DFT results

When TS1 for aqueous H2O2 oxidation of the Ge-Si bond in the SiGe cluster Ge(SiH3)(OH)2-SiH3 (6 further explicit waters, etchant at 1 mol/L, multistep oxidation; at this point: Si-O forms and 2 H transfers) is calculated with ωB97M-V/SMD//B3LYP-D4, the Wiberg bond index (WBI) for the Ge-Si bond to the departing group is 0.89, the IAO-derived charge of the germanium center is 0.78 e and the IAO charge on the leaving Si is 0.57 e.

When the intermediate in the aqueous oxidation of the Ge-Si bond of GeH3-SiH3 (a cluster model of SiGe) by H2O2 with NH3 (3 further explicit waters, etchant at 1 mol/L, its parts already together, multistep oxidation; at this point: with the bond whole) is calculated with ωB97M-V/SMD//B3LYP-D4, the Wiberg bond index (WBI) for the Ge-Si bond to the departing group is 0.91, the IAO-derived charge of the germanium center is 0.14 e and the IAO charge on the leaving Si is 0.57 e.